SevenNet-l3i5+D3(BJ) (machine-learned potential) gives a two-dimensional (2D) nanosheet of monoclinic ordered BiSbSe$_{0.5}$Te$_{2.5}$ (Cm, monoclinic) (2 ML) a cleaving energy of 0.43 J/m².
DFT (PBEsol) predicts that a neutral vacant In site (next to 3 As and 1 P) in tetragonal ordered InP$_{0.125}$As$_{0.875}$ (I$\bar{4}$2m, tetragonal) (32-atom supercell) has a theoretical highest occupied to lowest unoccupied eigenvalue gap of 0.000 eV.
DFT (PBE) predicts that the (11-20) surface of Ge5Si2C (P3m1) (7.5 Å film) (remark: doubtful: it includes the strain energy of another functional's geometry) has a surface energy per unit area of 0.37 J/m².
vdW-DF gives A15 Nb3Ga (Pm-3n) (remark: doubtful: it includes the strain energy of another functional's geometry) a formation energy per atom of -0.07 eV/atom.
DFT (LDA) gives the (10$\bar{1}$0) facet of rhombohedral ordered Zr$_{0.5}$Ti$_{0.5}$N (R$\bar{3}$m, rhombohedral) (4.5 Å thick film) a work function φ of 3.69 eV.
DFT (LDA) gives the (0001) surface of corundum-type Ti2O3 (R-3c) (7.0 Å film) a work function φ of 3.36 eV. As measured, Ti2O3 (R-3c) has a work function of 3.9 eV (single crystal, (10-12) face, UHV cleaved).
vdW-DF-cx predicts that neutral Ta on the Nb site in orthorhombic ordered Ta$_{0.5}$Nb$_{0.5}$As$_{0.5}$P$_{0.5}$ (Imm2, orthorhombic) (36-atom supercell) has a density of states within about 0.4 eV of the Fermi energy of 0.227 states/eV per atom.
WC gives the (100) surface of rutile WO2 (P42/mnm) (7.5 Å film) a density of states within about 0.2 eV of the Fermi energy of 0.365 states/eV per atom.
DFT (PBEsol) gives SrCaTi2O6 (I-42m) a unit-cell parameter a of 5.405 Å and a unit-cell parameter c of 7.805 Å.
DFT (PBEsol) gives Ge substituting for Si (site 2 of 3) in trigonal ordered Sn$_{0.25}$Si$_{0.75}$C (P3m1, trigonal) (1 in every 12 substituted) a unit-cell parameter a of 3.208 Å, a unit-cell parameter c of 10.56 Å, an average distance from the dopant site to its 4 nearest neighbors of 1.991 Å and a ΔV/V (per-atom volumes) of 0.838 %.
DFT (PBEsol) predicts that a neutral interstitial H atom in copper (relative to the pure elements, supercell of 27 atoms) has a defect formation enthalpy ΔH$_f$ of 0.33 eV.
DFT (PBEsol) predicts that the (100) facet of orthorhombic TiGeO$_4$ (Pmn2$_1$, orthorhombic) (4.4 Å thick film) has an average nearest-neighbour interatomic distance of 1.768 Å, an extent of the slab's atomic coordinates along the surface normal of 4.793 Å and a minimum atomic pair distance r$_{min}$ of 1.653 Å.
PBE+D3 gives a two-dimensional (2D) nanosheet of hexagonal indium(II) telluride (P6$_3$/mmc, hexagonal) (3 ML) a conduction band minimum below the vacuum level of 4.23 eV.
DFT (LDA) predicts that tetragonal ordered SrHf$_{0.5}$Ti$_{0.5}$O$_3$ (I4/m, tetragonal) (remark: doubtful) has a conduction-band effective mass of 0.77 m0.
DFT (PBEsol) predicts that Br substituting for Te (site 6 of 6) in trigonal As$_2$SbTe$_3$ (P3m1, trigonal) (1 in every 18 substituted) has a theoretical highest occupied to lowest unoccupied eigenvalue gap of 0.000 eV.
DFT (PBEsol) predicts that monoclinic Ge$_2$BiSbSe$_5$ (Cm, monoclinic) (remark: doubtful: it includes the strain energy of another functional's geometry) has a formation energy per atom of -0.22 eV/atom.
PET-OMAD-S (machine-learned potential) gives the (111) facet of cubic Ag$_3$Zn (Pm$\bar{3}$m, cubic) (4.6 Å thick film) a surface energy per unit area of 0.96 J/m².
DFT (LDA) predicts that AlInB4N3P3 (Cm) (remark: doubtful: it includes the strain energy of another functional's geometry) has a ΔH$_{mix}$ relative to Al$_2$B$_4$N$_3$P$_3$ (Cm) and In$_2$B$_4$N$_3$P$_3$ (Cm) of 58.90 meV/atom.
rev-vdW-DF2 gives orthorhombic SiP (Cmc21) a formation energy per atom of -0.14 eV/atom. When it is measured, the formation enthalpy is -15 kcal/mol.
DFT (PBE) predicts that rhombohedral ordered MgIn$_{0.5}$Ga$_{1.5}$O$_4$ (R$\bar{3}$m, rhombohedral) has a formation energy per atom of -2.05 eV/atom.
PBE+D3(BJ) gives the (110) facet of monoclinic Ga$_4$GeS$_8$ (C2/m, monoclinic) (3.5 Å thick film) (remark: doubtful: the cells may differ in a second way, such as a distortion that only some of them made, so their differences needn't come from the stated change) a conduction band minimum below the vacuum level of 4.76 eV.
DFT (PBEsol) gives the (10$\bar{1}$0) facet of rhombohedral cesium dichloroiodate (R$\bar{3}$m, rhombohedral) (7.2 Å thick film) a conduction band minimum below the vacuum level of 3.76 eV.
SevenNet-0 (machine-learned potential) predicts that the (11-20) surface of Cu2InAlO4 (P-3m1) (7.7 Å film) has a surface energy per unit area of 0.59 J/m².
DFT (PBEsol) gives rhombohedral ordered Mg$_{0.5}$Zn$_{0.5}$GeO$_3$ (R3, rhombohedral) a conduction-band effective mass of 0.28 m0.
DFT (PBEsol) gives the (11$\bar{2}$0) facet of trigonal ordered Mg$_{0.25}$Cd$_{0.25}$Zn$_{0.5}$O (P3m1, trigonal) (5.0 Å thick film) a surface energy per unit area of 1.00 J/m².
DFT (r2SCAN) gives orthorhombic PdPtSn$_8$ (C222, orthorhombic) a theoretical energy gap of 0.00 eV.
WC gives the (111) facet of Cu3Au-type PtNi$_3$ (4.2 Å thick film) (remark: doubtful: it includes the strain energy of another functional's geometry) a surface energy per unit area of 2.11 J/m².
optB88-vdW predicts that Cd substituting for Al (next to 9 Al and 5 Ru) in Ru2Al3 (I4/mmm) (1 in 27) has a density of states within about 0.4 eV of the Fermi energy of 0.338 states/eV per atom.
DFT (PBEsol) predicts that tetragonal Fe$_2$Co$_3$ (I4/mmm, tetragonal) has a density of states within about 0.2 eV of the Fermi energy of 0.737 states/eV per atom, a spin polarisation in the vicinity of the Fermi level of -59.51 % and a largest local magnetic moment (spin contribution) of 2.735 μB.
DFT (r2SCAN) predicts that Sr substituting for Ca in matlockite-type CaFCl (1 in every 8 substituted) has a unit-cell parameter a of 3.909 Å, a unit-cell parameter c of 6.880 Å, an average distance from the dopant site to its 4 nearest neighbors of 2.482 Å and a ΔV/V (per-atom volumes) of 2.117 %.
PET-OMAD-S (machine-learned potential) gives trigonal LiCuCl$_2$ (P3m1, trigonal) a Hill-averaged shear modulus G$_H$ of 7.51 GPa, a Young's modulus (Voigt–Reuss–Hill average) of 21.22 GPa, an elastic tensor component C$_{11}$ of 54.97 GPa, an elastic tensor component C$_{12}$ of 41.98 GPa, an elastic tensor component C$_{13}$ of 28.51 GPa and an elastic tensor component C$_{33}$ of 56.82 GPa.
DFT (r2SCAN) predicts that rhombohedral ordered BePbAs$_{0.5}$P$_{1.5}$ (R3m, rhombohedral) has a V/N of 21.8 Å³/atom.